Crystal & Symmetry & Method & ρ$_{calc}$ [g/cm^3] & Decomposition energy ΔE$_d$ (compound minus competing phases) [meV/atom] & Cohesive energy per atom [eV atom⁻¹] & Fermi-level density of states [per eV per atom] \\
\hline
LaNiIrAl$_5$ & Imm2, #44 & r2SCAN meta-GGA & 6.12 & 36 & 4.96 & 0.31 \\